| crystal | symmetry | method | remark | formation energy [eV per atom] |
|---|---|---|---|---|
| AgY<sub>4</sub>Ga<sub>3</sub> | No. 123 | r²SCAN | - | -0.61 |
| Cu<sub>2</sub>AsTe | No. 187 | mBEEF | - | 0.02 |
| Y<sub>3</sub>Pd<sub>2</sub>Al | No. 123 | SG4 | - | -0.70 |
| In<sub>2</sub>Ga<sub>4</sub>PAs<sub>5</sub> | No. 25 | PET-MAD-S 1.6 (machine-learned potential) | - | -0.42 |
| NaCaCdAs | No. 216 | PBEsol+D3(BJ) | - | -0.51 |
| V3Ta2MoC6 | P4mm | AM05 | doubtful: it includes the strain energy of another functional's geometry | -0.41 |
| GeGaAsSe | P3m1 | r2SCAN+rVV10 | doubtful: it includes the strain energy of another functional's geometry | -0.35 |
| Hg4SSeTe2 | P3m1 | LDA | - | -0.18 |
| Ru3WO8 | Immm | r2SCAN+D3(BJ)-ATM | - | -1.48 |
| InYTe<sub>2</sub> | No. 160 | HSE06 | - | -1.15 |
| ZrPd<sub>4</sub>Pt<sub>4</sub> | No. 8 | mBEEF | doubtful: it includes the strain energy of another functional's geometry | -0.52 |
| HgAl2 | Fm-3m | PET-OMat-S (machine-learned potential) | - | 0.16 |
| TiPd | P4/nmm | MS-B86bl | - | -0.56 |
| SrRhO<sub>6</sub>I | No. 149 | r2SCAN+D3(BJ)-ATM | - | -1.37 |
| BAl3N2As2 | P3m1 | RPA@r2SCAN | - | -0.04 |
| Ba<sub>2</sub>Sr<sub>2</sub>AsSbBr<sub>2</sub> | No. 10 | HSE06 | - | -1.72 |
| In2Al3Sb5 | R3m | HSE06 | - | -0.25 |
| Y<sub>3</sub>Sc<sub>2</sub>GaN<sub>6</sub> | No. 156 | RPA@r2SCAN | doubtful: it includes the strain energy of another functional's geometry | -1.60 |
| Hf<sub>2</sub>ZrSnSe<sub>8</sub> | No. 156 | LDA | doubtful: it includes the strain energy of another functional's geometry | -1.07 |
| Cs4TeSeS4 | Cm | r²SCAN | - | -1.02 |
| Ba3Zn2Sb4 | C2/m | MACE-MPA-0 (machine-learned potential) | - | -0.75 |
| RbKSe | No. 62 | r²SCAN | - | -1.29 |
| MgHgBe<sub>2</sub>Te<sub>4</sub> | No. 156 | PET-MAD-S 1.6 (machine-learned potential) | - | -0.47 |
| ScIn<sub>3</sub>GaN<sub>5</sub> | No. 160 | r2SCAN+rVV10 | - | -0.55 |
| Zr<sub>6</sub>Ag<sub>3</sub>Al<sub>2</sub>In | No. 65 | PET-MAD-S 1.6 (machine-learned potential) | - | -0.23 |
| Au<sub>3</sub>SbSe<sub>4</sub> | No. 121 | r2SCAN+SOC | - | 0.04 |
| MgCd3TeS3 | Cm | PBEsol | - | -0.73 |
| Al<sub>5</sub>P<sub>2</sub>AsSb<sub>2</sub> | No. 160 | PET-OMAD-S (machine-learned potential) | - | -0.30 |
| B19 VPt | No. 51 | vdW-DF | - | -0.54 |
| K<sub>3</sub>ClBr<sub>2</sub> | No. 164 | r²SCAN | - | -2.12 |
| Co<sub>3</sub>In<sub>2</sub>B<sub>2</sub> | No. 65 | PBEsol | - | -0.07 |
| TiAl<sub>2</sub>Si<sub>2</sub> | No. 164 | r²SCAN | - | -0.10 |